Calculated properties

YSc2F9 in P-3m1; GGA-PBE; formation energy per atom -4.02 eV atom⁻¹
NbSeTe in P63mc, sheet, 2 layers; PBE+D3(BJ) (remark: doubtful); WF 5.01 eV